DFT results

## amorphous multicomponent oxide with In, Ga and Zn cations in a mole ratio of 10:1:1, O atom (bonded to 3 In; 3.83 Å from the defect) at an O vacancy holding two H (charge 0; as two H on metals; the missing O was bonded to 3 In; nearest metals In at 1.7 Å, In at 2.3 Å, In at 2.3 Å, In at 3.1 Å and In at 3.6 Å)
HSE06 on r2SCAN geometries results
remark: such values missed their lab check; a learned potential made the glass
¹⁷O QCC (C_Q): 4.68 MHz

## Rh (Fm-3m, no. 225), He–vacancy complex, He adjacent to 12 Rh
DFT (r2SCAN) results
shortest helium-rhodium distance: 2.68 Å
off-center displacement of He from the vacancy at the nearest ideal Rh site: 0.00 Å

## gaseous BMe(OiPr), name: isopropoxo(methyl)boron
r2SCAN-D4//ωB97X-D3(BJ) results
remark: not checked against measurements
vertical ionization potential: 7.28 eV
adiabatic IP: 5.56 eV
adiabatic electron affinity (EA_a): -0.02 eV
anion vertical electron detachment energy (VEDE): 0.25 eV

## OH-terminated m-HfO₂(-111) (terminal OH: 2.3 nm⁻², bridging OH: 2.3 nm⁻²), As atom (bonded to 3 H, and to Hf of the surface) of intact adsorbed AsH3, coverage = 0.76/nm2
r2SCAN on r2SCAN+rVV10 geometries results
As Bader charge (ground state): 0.72 e
net Bader charge of the core-ionized arsenic atom, core-hole charge included: 0.56 e
adsorbate Bader electron gain in the core-hole state (overstates charge transfer): 0.18

## amorphous In-Ga-Zn oxide (In:Ga:Zn = 2:2:1), O atom (bonded to 2 In and 1 Ga; 3.55 Å from the defect) at interstitial H (charge +1; as a hydroxyl; nearest metals Ga at 2.5 Å, Ga at 2.5 Å, In at 2.6 Å, Ga at 2.7 Å and In at 3.1 Å)
LAK on r2SCAN geometries results
remark: such values missed their lab check; a learned potential made the glass
¹⁷O QCC (C_Q): 5.45 MHz

## gas-phase ligand-exchange reaction TiF₄ + BCl₃ → TiClF₃ + BCl₂F
transition-state theory with Eckart tunneling on PBE0-D3(BJ)//ωB97X-D3(BJ) results
remark: not checked against measurements; part of the path wasn't followed, so the barrier may be higher
log10 of the high-pressure-limit rate constant (cm³ molecule⁻¹ s⁻¹) at 100 °C: -16.7
log10 of the high-pressure-limit rate constant (cm³ molecule⁻¹ s⁻¹) at 200 °C: -16.0
log10 of the high-pressure-limit rate constant (cm³ molecule⁻¹ s⁻¹) at 300 °C: -15.6
log10 of the high-pressure-limit rate constant (cm³ molecule⁻¹ s⁻¹) at 400 °C: -15.2

## β-Si₃N₄(0001) surface with 6.0 NH₂ groups and 6.0 NH groups per nm², etch step (*N)2(*NH)Si(SH) + HF(g) → (*N)2(*NH)SiF + H2S(g) (HF replacing SH), simulation box with 1.50 nm² in-plane area
r2SCAN+rVV10 results
Si-F distance at the transition state (a bond that the reaction forms): 2.28 Å
S-H distance at the transition state (a bond that the reaction forms): 1.36 Å
scissile F–H bond length in the transition structure: 1.97 Å
scissile Si–S bond length in the transition structure: 2.35 Å

## otherwise H-saturated Si(110) surface, band of the Si-H stretch of SiH bonded to three Si (one mode per cell) at the reacting site before the step SiH2Cl2(g) → SiHCl2* + H* (at two bonded surface atoms (bare Ge and bare Ge)), computational cell 1.3 nm² in area
rev-vdW-DF2 results
harmonic vibrational frequency: 2065 1/cm